Computed values

Cu₂FeAlO₅ (copper iron aluminum oxide) (space group P-1, No. 2)
functional: r²SCAN+U
ΔHf: -1.7 eV per atom

Ho₂CuO₄ (holmium copper oxide) (space group Cmce, No. 64)
functional: r²SCAN
ΔHf: -3.0 eV per atom

Sc2O2(SeO3) (space group P21/c)
functional: r²SCAN+rVV10
ΔHf: -2.8 eV per atom

Au₂Ga₂SiO₄ (space group P2₁/c, No. 14)
functional: r²SCAN
ΔHf: -1.7 eV per atom

Sn2C (space group C2/m)
functional: r²SCAN
ΔHf: 0.1 eV per atom

Bi2Se3 (space group C2/m)
functional: r²SCAN+D4
ΔHf: -0.4 eV per atom
measured: Bi2Se3 (R-3m): formation enthalpy -140.2 kJ/mol

IrI₂Br₂ (space group P-1, No. 2)
functional: r²SCAN+rVV10
ΔHf: -0.3 eV per atom

TiGe₃N₅ (space group R-3m, No. 166)
functional: r²SCAN
ΔHf: -0.5 eV per atom

LiTaNb₂N₄ (lithium tantalum niobium nitride) (space group Pnn2, No. 34)
functional: r²SCAN
ΔHf: -1.4 eV per atom

Ti3RuGa2Ge3 (space group P-421m)
functional: r²SCAN
ΔHf: -0.3 eV per atom

Be₃Te₈SeO₁₆F₁₂ (space group Pm, No. 6)
functional: vdW-DF-cx
ΔHf: -1.7 eV per atom

Ca₂MgMn₂P₂O₂ (space group I4/mmm, No. 139)
functional: r²SCAN
ΔHf: -1.9 eV per atom

Nb₂RuRh₄Pt intermetallic (space group I4/mmm, No. 139)
functional: r²SCAN
ΔHf: -0.5 eV per atom

Ga₂HfTe₅ (gallium hafnium telluride) (space group P2₁/m, No. 11), no spin
functional: r²SCAN+rVV10
ΔHf: -0.6 eV per atom

InGaRu2O6 (space group R32)
functional: r²SCAN
ΔHf: -1.4 eV per atom

wurtzite Ge₀.₅Si₀.₅ (space group P6₃mc, No. 186)
functional: r²SCAN+rVV10
ΔHf: 0.0 eV per atom